Simulation summary

## PdZn3Al12 (P4/mmm)
r²SCAN results
volume: 15.5 A^3/atom

## Fr3As2Br9 (P-3m1, no. 164)
r2SCAN+rVV10 results
volume: 34.7 A^3/atom

## Sc2Co3Rh (P6_3/mmc, no. 194)
r²SCAN results
volume: 14.4 A^3/atom

## NbTeO5 (P1, no. 1)
r²SCAN results
volume: 12.5 A^3/atom